Simulation summary

trigonal Ba6PdAg in P-31c, no. 163 by r²SCAN -> mass per unit volume 4.02 g/cm3